DFT results

The random-alloy phase of Cu0.375Ag0.625AlS2 (space group I-42d) was studied in HSE06 hybrid DFT, where its theoretical VBM–CBM gap equals 2.98 eV.
The (001) surface of LaBiOSe2 (space group P4/nmm) (ending in Se over Bi, from the bulk band edges) was studied in HSE06 hybrid DFT, where its conduction band minimum below the vacuum level equals 4.70 eV.
O vacancy in YSc3O6 (space group Ia-3) (in the growth that favours it most) was studied in r2SCAN with HSE06 band edges (remark: further charges may be stable), where its charge-state +2 formation energy (EF at the VB maximum) equals -6.78 eV, its charge-state +1 formation energy (EF at the VB maximum) equals -3.56 eV and its charge-state 0 formation energy (EF at the VB maximum) equals 0.49 eV.
V on Al's site in alpha-Al2O3 (space group R-3c) was studied in HSE06 hybrid DFT, where its luminescence band width at 300 K for capture of a hole by the defect with charge -1 equals 0.78 eV.
Zirconium at the yttrium position (Zr_Y) in SrY2S4 (space group Pnma) (4c site (0.08, 0.25, 0.9)) was studied in DD-RSH-CAM (remark: further charges may be stable), where its (1+/0) charge transition level above the VBM equals 2.79 eV and its (1+/0) charge transition level below the CBM equals 0.48 eV.
B on Ge's site next to P on Ge's site in zinc-blende SiGe (space group F-43m) (an ordered alloy) was studied in HSE06 hybrid DFT, where its binding energy (energy cost of separating the pair) for B_Ge′ + P_Ge• ⇌ (B_Ge–P_Ge)× equals 0.27 eV.
The (100) facet of tetragonal Nb4N3 (outermost layer Nb4N3, subsurface Nb4N3) was studied in r2SCAN meta-GGA, where its vertical relaxation of surface nitrogen (negative towards the centre of the slab) equals 0.16 Å.
The (112) facet of MgMnSe2 (space group P-4m2) (outermost layer MgMnSe2, subsurface MgMnSe2) was studied in r2SCAN+rVV10, where its energy of occupied surface states above the valence band maximum equals 0.28 eV, its unoccupied surface-state depth (Ec − Ess) equals 0.12 eV and its half the trace of the surface stress tensor (tensile positive) equals 0.1 N/m.
Antisite indium on the zinc sublattice (In_Zn) in ZnIn2TeSe3 (space group P1) was studied in r2SCAN+rVV10 with HSE06 band edges, where its (1+/0) charge transition level above the VBM equals 1.64 eV and its (1+/0) charge transition level below the CBM equals 0.02 eV.
Within r2SCAN meta-GGA, the (110) surface of GdH2 (space group Fm-3m) (ending in GdH2 over GdH2) is found to have a vertical relaxation of surface gadolinium (negative towards the centre of the slab) of -0.20 Å and a vertical relaxation of surface hydrogen (negative towards the centre of the slab) of 0.05 Å.
The (100) surface of CaMg4Ag (space group Pmma) (ending in half a plane of Mg over Mg and Mg) was studied in r2SCAN meta-GGA, where its work function Φ equals 3.45 eV.
The (10-1) facet of Rb2PaF7 (space group C2/c) (outermost layer F, subsurface Rb, from the bulk band edges) was studied in HSE06 hybrid DFT, where its conduction band minimum below the vacuum level equals 2.73 eV.
The (13-3) facet of LiGaBr4 (space group P21/c) (outermost layer 0.5 Br (out of LiGaBr4), subsurface a half-occupied layer of LiGaBr4, LiGaBr3.5 (out of LiGaBr4) and LiGaBr4, from the bulk band edges) was studied in HSE06 hybrid DFT, where its VBM depth below vacuum equals 7.94 eV.
Within r2SCAN meta-GGA, a neutral Ca vacancy in CaCuP2O7 (space group P21/c) (Ca-rich) is found to have a formation energy E_f of 10.73 eV.
Within r2SCAN meta-GGA, the (20-1) facet of Ag2PdP2O7 (space group C2/c) (outermost layer a half-occupied layer of PdO2, subsurface O) is found to have an energy of occupied surface states above the valence band maximum of 0.16 eV and a half the trace of the surface stress tensor (tensile positive) of 0.5 N/m.
Within r2SCAN meta-GGA, the (010) surface of Mn3Ni2RhP3 (space group Amm2) (ending in Mn over P) is found to have a half the trace of the surface stress tensor (tensile positive) of 0.9 N/m.
Within HSE06 hybrid DFT, the random-alloy phase of Ba3V0.7Nb1.3O8 (space group R-3m) is found to have a theoretical electronic band gap Eg with SOC included of 5.56 eV.
A magnesium–tantalum defect pair (Mg_Zr–Ta_Zr) in monoclinic ZrO2 was studied in HSE06 hybrid DFT (remark: shallow levels aren't counted), where its q_min (most negative stable charge) equals -2 e.
Within HSE06 hybrid DFT, S on Sn's site in 2H-SnS2 (space group P-3m1) (remark: further charges may be stable) is found to have a (1+/0) charge transition level above the VBM of 0.26 eV and a (1+/0) charge transition level below the CBM of 2.05 eV.
Within r2SCAN meta-GGA, the (10-10) surface of URhSn (space group P-62m) (ending in Sn over Rh) is found to have a work function Φ of 4.36 eV.
V on Ta's site in TlTaS3 (space group Pnma) (in the growth that favours it most) was studied in r2SCAN with HSE06 band edges (remark: further charges may be stable), where its charge-state +2 formation energy (EF at the VB maximum) equals -0.21 eV, its charge-state +1 formation energy (EF at the VB maximum) equals 0.20 eV, its charge-state 0 formation energy (EF at the VB maximum) equals 0.60 eV, its charge-state -1 formation energy (EF at the VB maximum) equals 1.12 eV and its charge-state -2 formation energy (EF at the VB maximum) equals 2.70 eV.
Within DD-RSH-CAM, a missing oxygen atom (V_O) in 2H delafossite YCuO2 is found to have a (2+/1+) charge transition level above the VBM of 1.38 eV, a (2+/1+) charge transition level below the CBM of 3.63 eV, a (1+/0) charge transition level above the VBM of 1.90 eV and a (1+/0) charge transition level below the CBM of 3.11 eV.
Within r2SCAN+rVV10 with HSE06 band edges, N on Te's site in ZnIn2Te3Se (space group P1) (site 1a at 0.39 0.36 0.73, in the growth that favours it most) (remark: further charges may be stable) is found to have a defect formation energy with EF halfway between the VBM and CBM of 2.80 eV.
Within r2SCAN+rVV10, the (1-11) facet of Sb16Se21S3 (space group P-1) (outermost layer 4 Se, subsurface 3 Se, from the bulk band edges) is found to have a conduction band minimum below the vacuum level of 4.63 eV.
The (10-2) surface of CaAs2 (space group P21/m) (ending in As over Ca, As and As) was studied in r2SCAN meta-GGA, where its E_surf equals 0.54 J m⁻².
Within r2SCAN meta-GGA, potassium interstitial migration in zinc blende CdTe (1+ charge state) (remark: this method missed its lab check) is found to have an E_mig for diffusion in three dimensions of 0.97 eV.
The (110) facet of Ag3(NO3)2(N3) (space group Cmc21) (outermost layer O, subsurface O, N (out of AgNO), AgO (out of AgNO) and AgNO2, from the bulk band edges) was studied in HSE06 hybrid DFT, where its conduction band minimum below the vacuum level equals 3.62 eV.
InF (space group Pbcm) was studied in HSE06 hybrid DFT, where its theoretical monolayer band gap equals 2.26 eV.
The random-alloy phase of Sr2V0.75Ru0.25O4 (space group I4/mmm) was studied in r2SCAN+U (remark: One of its two starts of the spins gave no result, and may have been far lower, so its energies are only upper limits), where its site-averaged size of the atomic-sphere spin moment on vanadium equals 0.76 Bohr magnetons and its site-averaged size of the atomic-sphere spin moment on ruthenium equals 1.00 Bohr magnetons.
A selenium interstitial (Se_i) in Cd2TeSe (space group I-42d) was studied in r2SCAN+rVV10 with HSE06 band edges (remark: further charges may be stable), where its (2+/0) charge transition level above the VBM equals 0.23 eV and its (2+/0) charge transition level below the CBM equals 1.24 eV.
The (102) facet of YScPt2Ga4 (space group Amm2) (outermost layer a half-occupied layer of Sc, subsurface Y and, on the other side, outermost layer a half-occupied layer of Sc, subsurface Ga) was studied in r2SCAN meta-GGA, where its mean specific surface energy equals 1.53 J m⁻² and its average tensile surface stress (τ11 + τ22)/2 equals 1.0 N/m.
Within r2SCAN with HSE06 band edges, magnesium at the gallium position (Mg_Ga) in Ga4As3P (space group P-43m) is found to have a (0/1-) charge transition level above the VBM of 0.04 eV and a (0/1-) charge transition level below the CBM of 1.63 eV.